Calculated properties

- SrTeO3 (space group Pnma): r2SCAN meta-GGA electron mass parallel to the b-axis 1.0 m₀, me* along a 1.3 m₀, effective mass of electrons along the crystallographic c axis 7.6 m₀
- BaZn(CN2)2 (space group Pbca): HSE06 hybrid DFT calculated direct gap Eg^dir 5.09 eV, calculated Eg (with SOC) 4.99 eV
- tetragonal ordered NbW₀.₂Mo₀.₈ (space group P4/mmm): r2SCAN meta-GGA average volume of niobium atoms by Bader partitioning 14.9 Å3, average volume of tungsten atoms by Bader partitioning 19.4 Å3, average volume of molybdenum atoms by Bader partitioning 18.2 Å3
- damaraite (Pb₃O₂(OH)Cl): r2SCAN+rVV10 stiffness matrix element C11 95.9 GPa, stiffness matrix element C12 16.0 GPa, stiffness matrix element C13 17.0 GPa, stiffness matrix element C22 44.8 GPa, stiffness matrix element C23 24.0 GPa, stiffness matrix element C33 54.3 GPa